## amorphous InGaZnO4, O atom (bonded to 2 In and 1 Ga; 3.66 Å from the defect) at an O vacancy (charge +2; the missing O was bonded to 1 In, 1 Ga and 1 Zn; nearest metals In at 1.7 Å, Zn at 2.1 Å, Zn at 3.0 Å, Ga at 3.1 Å and Ga at 3.4 Å)
HSE06 on r2SCAN geometries results
remark: such values missed their lab check; a learned potential made the glass; includes a lasting rearrangement of the glass
¹⁷O quadrupole coupling constant (C_Q): 5.76 MHz